The initial uptake of MoOCl4 with no inhibitor on bare Mo(110) versus 4H-SiC(0001), with one H on each top Si atom (at 10 Pa precursor) was studied in transition-state theory on r2SCAN+rVV10 (no better than guessing on published processes) (remark: this method missed its lab check on sticking probabilities; first steps on ideal surfaces, not a film's selectivity; this approach missed its lab check on selectivity; uptake on Mo(110) may be too high), where its log10 of the uptake rate on Mo(110) over that on H-terminated SiC (250 °C) equals 17.2 and its log10 of the uptake rate on Mo(110) over that on H-terminated SiC (400 °C) equals 15.3.